DFT results

optB88-vdW//r2SCAN+rVV10 run on a-SiO2 (4.1 OH/nm²), HfCl4 adsorbed on a full inhibitor layer of trimethoxy(phenyl)silane (bound by SiPh(OMe)3 + H* → SiC8H11O2* + CH4O; 2.1 per nm²), 1.45 nm² of surface per supercell (remark: not checked against measurements; one patch of a glass that a learned potential made; the slab has a lower form) finished: molecular ΔE_ads (negative for binding) = -1.38 eV
r2SCAN+rVV10 run on amorphous HfO2 with 6.7 OH per nm², MoO2Cl2 adsorbed on a full inhibitor layer of aniline (bound by aniline + OH* → C6H6N* + H2O; 4.2 per nm²), 1.19 nm² cell (remark: not checked against measurements; one patch of a glass that a learned potential made) finished: molecular ΔE_ads (negative for binding) = -0.51 eV
rev-vdW-DF2//r2SCAN+rVV10 run on bare Mo(110) surface, bis(diethylamino)silane adsorbed on a full inhibitor layer of aniline (bound by aniline → C6H6N* + ½ H2; 2.6 per nm²), 1.54 nm² of surface per supercell (remark: not checked against measurements) finished: molecular ΔE_ads (negative for binding) = -0.68 eV
r2SCAN+rVV10 run on clean TiN(100), MoO2Br2 adsorbed on a full inhibitor layer of aniline (bound by aniline → C6H6N* + ½ H2; 4.5 per nm²), 1.78 nm² of surface per supercell (remark: not checked against measurements; it binds more strongly between the inhibitors; its electronic state is in doubt) finished: molecular ΔE_ads (negative for binding) = -0.44 eV
optB88-vdW//r2SCAN+rVV10 run on a-Al2O3 (7.2 OH/nm²), tetrakis(dimethylamido)hafnium adsorbed on a full inhibitor layer of (dimethylamino)trimethylsilane (bound by SiMe3(NMe2) + H* → SiC3H9* + C2H7N; 2.7 per nm²), less one molecule per cell,, 1.11 nm² of surface per supercell (remark: not checked against measurements; one patch of a glass that a learned potential made; the slab has a lower form) finished: molecular ΔE_ads (negative for binding) = -1.38 eV
optB88-vdW//r2SCAN+rVV10 run on NH2/NH-terminated amorphous Si3N4 (4.3 NH2/nm², 4.3 NH/nm²), SiH3Cl adsorbed, 1.16 nm² of surface per supercell (remark: not checked against measurements; one patch of a glass that a learned potential made; the slab has a lower form) finished: molecular ΔE_ads (negative for binding) = -0.89 eV
HSE06-D3(BJ)//r2SCAN+rVV10 run on Si(100)-(2×1), with one H on each dimer atom, carrying the product of Si-H* + RuCpEt(CO)2 → Si-RuEt(CO)2* + CpH, H2 adsorbed, 1.18 nm² of surface per supercell (remark: not checked against measurements; includes a rearrangement of the surface) finished: molecular ΔE_ads (negative for binding) = -0.74 eV
optB88-vdW//r2SCAN+rVV10 run on bare W(110) surface, (2,4-dimethylpentadienyl)(ethylcyclopentadienyl)ruthenium adsorbed, 1.13 nm² of surface per supercell (remark: not checked against measurements; crowded by its periodic images; the adsorbed molecule has a nearly broken bond) finished: molecular ΔE_ads (negative for binding) = -3.51 eV
r2SCAN+rVV10 run on bare Pt(111) surface, bis(ethylbenzene)molybdenum adsorbed, 1.07 nm² of surface per supercell (remark: a structure isn't fully relaxed; crowded by its periodic images; its electronic state is in doubt; the adsorbed molecule has a nearly broken bond) finished: molecular ΔE_ads (negative for binding) = -3.74 eV
HSE06-D3(BJ)//r2SCAN+rVV10 run on Cu2O(100) with 5.6 bridging OH/nm² (model of native copper oxide), butanethiol adsorbed, 1.43 nm² of surface per supercell (remark: not checked against measurements) finished: molecular ΔE_ads (negative for binding) = -0.86 eV
optB88-vdW//r2SCAN+rVV10 run on Co(0001)-(1×1)-H with H in fcc sites, aniline adsorbed, 0.84 nm² of surface per supercell (remark: not checked against measurements) finished: molecular ΔE_ads (negative for binding) = -0.78 eV
HSE06-D3(BJ)//r2SCAN+rVV10 run on amorphous WO3 slab with a surface OH density of 4.1 per nm², modeling the native oxide on tungsten, H2 adsorbed on a full inhibitor layer of (dimethylamino)trimethylsilane (bound by SiMe3(NMe2) + H* → SiC3H9* + C2H7N; 2.7 per nm²), 1.46 nm² of surface per supercell (remark: r2SCAN+rVV10 missed its lab check on layers' densities and losses; one patch of a glass that a learned potential made) finished: molecular ΔE_ads (negative for binding) = -0.09 eV
optB88-vdW//r2SCAN+rVV10 run on bare Ru(0001) surface, HfCl4 adsorbed on a full inhibitor layer of trichloro(propyl)silane (bound by Si(nPr)Cl3 → SiC3H7Cl* + 2 Cl*; 1.3 per nm²), 1.57 nm² of surface per supercell (remark: not checked against measurements; the inhibitors move aside, over an unknown barrier) finished: molecular ΔE_ads (negative for binding) = -2.05 eV
optB88-vdW//r2SCAN+rVV10 run on amorphous TiO2 with 4.1 OH per nm², bis(ethylcyclopentadienyl)ruthenium adsorbed on a full inhibitor layer of acetic acid (bound by AcOH + OH* → C2H3O2* + H2O; 4.1 per nm²), 1.46 nm² cell (remark: not checked against measurements; one patch of a glass that a learned potential made) finished: molecular ΔE_ads (negative for binding) = -1.27 eV
r2SCAN+rVV10 run on clean C54-TiSi2(001), MoO2Cl2 adsorbed on a full inhibitor layer of pyridine (bound by pyridine → C5H4N* + H*; 3.8 per nm²), less one molecule per cell,, 1.57 nm² of surface per supercell (remark: not checked against measurements; the slab has a lower form) finished: molecular ΔE_ads (negative for binding) = -1.79 eV
optB88-vdW//r2SCAN+rVV10 run on clean TiC(100), HfCl4 adsorbed on a full inhibitor layer of butanethiol (bound by BuSH → C4H9S* + H*; 2.5 per nm²), less one molecule per cell,, 1.21 nm² of surface per supercell (remark: not checked against measurements) finished: molecular ΔE_ads (negative for binding) = -2.86 eV
rev-vdW-DF2//r2SCAN+rVV10 run on bare Cu(111) surface, bis(ethylcyclopentadienyl)ruthenium adsorbed on a full inhibitor layer of methanethiol (bound by MeSH → CH3S* + ½ H2; 6.1 per nm²), less one molecule per cell,, 1.48 nm² of surface per supercell (remark: not checked against measurements; the inhibitors move aside, over an unknown barrier) finished: molecular ΔE_ads (negative for binding) = -0.73 eV
r2SCAN+rVV10 run on hydroxylated m-ZrO2(-111) surface (4.5 bridging OH/nm²), tetrakis(dimethylamido)hafnium adsorbed on a full inhibitor layer of butanethiol (bound by BuSH + OH* → C4H9S* + H2O; 3.0 per nm²), less one molecule per cell,, 1.33 nm² of surface per supercell (remark: not checked against measurements) finished: molecular ΔE_ads (negative for binding) = -1.51 eV
r2SCAN+rVV10 run on Si0.5Ge0.5(100)-(2×1), with one H on each dimer atom, methylsilane adsorbed, 1.22 nm² cell (remark: not checked against measurements; one random arrangement of the alloy) finished: molecular ΔE_ads (negative for binding) = -0.25 eV
r2SCAN+rVV10 run on AlN(0001) slab in which three of every four top aluminum atoms carry NH2 and the fourth carries NH3, MoCl5 adsorbed, 1.00 nm² of surface per supercell (remark: not checked against measurements; includes a surface proton's move; the polar slab has an unscreened field) finished: molecular ΔE_ads (negative for binding) = -1.38 eV